First-principles data

crystal & case & theory & remark & result \\
\hline
clean W(110) surface & reaction [C4H10O3P]H* + Hf(NEtMe)4 → [C4H10O3P]Hf(NEtMe)3* + HNEtMe (Hf(NEtMe)4 = tetrakis(ethylmethylamido)hafnium) at a full inhibitor layer of butylphosphonic acid (bound by BuPO3H2 → PC4H10O3* + ½ H2; 5.4 per nm²), 1.48 nm² cell, gas at 10 Pa & transition-state theory on optB88-vdW//r2SCAN+rVV10 & not checked against measurements; from a constrained structure, not a true saddle; with estimated vibrations & Arrhenius activation energy for reaction from the adsorbed state (250 °C) 5.90 eV; common logarithm of the forward reaction rate coefficient (per second, from the adsorbed state) at 250 °C -47.4; lg of the reactive collision probability at the surface at 250 °C -59.4 \\
α-cristobalite SiO2(101) with 4.9 OCH3 per nm² & reaction OMe* + BuSH → SBu* + MeOH (BuSH = butanethiol), 1.63 nm² cell, gas at 10 Pa & transition-state theory on optB88-vdW//r2SCAN+rVV10 & r2SCAN+rVV10 missed its lab check on sticking probabilities & Arrhenius activation energy for reaction from the adsorbed state (250 °C) 1.96 eV; common logarithm of the forward reaction rate coefficient (per second, from the adsorbed state) at 250 °C -7.8; decadic logarithm of the reverse reaction rate constant, k in s⁻¹, at 250 °C -3.0; lg of the reactive collision probability at the surface at 250 °C -19.9 \\
NH2/NH-terminated amorphous Si3N4 (4.3 NH2/nm², 4.3 NH/nm²) & reaction Ru(tmm)(CO)3 → Ru(tmm)(CO)2* + CO (Ru(tmm)(CO)3 = tricarbonyl(trimethylenemethane)ruthenium) at a full inhibitor layer of trichloro(propyl)silane (bound by Si(nPr)Cl3 + H* → SiC3H7Cl2* + HCl; 2.6 per nm²), less one molecule per cell,, 1.16 nm² cell, gas at 10 Pa & transition-state theory on optB88-vdW//r2SCAN+rVV10 & not checked against measurements; an unconfirmed saddle; its edge-sharing tetrahedra may be unusually reactive; one patch of a glass that a learned potential made; the slab has a lower form; with estimated vibrations & Arrhenius activation energy for reaction from the adsorbed state (250 °C) 1.91 eV; common logarithm of the forward reaction rate coefficient (per second, from the adsorbed state) at 250 °C -4.9; decadic logarithm of the reverse reaction rate constant, k in s⁻¹, at 250 °C 11.2; lg of the reactive collision probability at the surface at 250 °C -17.2 \\
clean Ru(0001) surface & reaction RuCpEt(CO)2 → C9H9O2Ru* + H* (by C-H scission; RuCpEt(CO)2 = dicarbonyl(cyclopentadienyl)(ethyl)ruthenium) at a full inhibitor layer of acetylacetone (enol) (bound by Hacac → C5H7O2* + ½ H2; 2.5 per nm²), less one molecule per cell,, 1.57 nm² cell, gas at 10 Pa & transition-state theory on optB88-vdW//r2SCAN+rVV10 & not checked against measurements; with estimated vibrations & Arrhenius activation energy for reaction from the adsorbed state (250 °C) 0.47 eV; common logarithm of the forward reaction rate coefficient (per second, from the adsorbed state) at 250 °C 6.5; decadic logarithm of the reverse reaction rate constant, k in s⁻¹, at 250 °C 8.2; lg of the reactive collision probability at the surface at 250 °C -3.0 \\